DFT results

Q: What does r2SCAN+rVV10 give for a free-standing (001) slab of tetragonal (P42/nmc) ZrO₂ with 6 cation layers (indexed on a 3.6 × 3.6 × 5.2 Å cell, 1×2 cell, bare) (remark: not checked against measurements)?
A: The surface stress f_xx (x along the 5.08 Å cell edge, tensile > 0) is 1.96 N/m, the surface stress in the in-plane direction orthogonal to the 5.08 Å edge of the surface cell (positive values tensile) is 1.97 N/m and the magnitude of the shear component of the surface stress along the 5.08 Å axis is 5.86 N/m.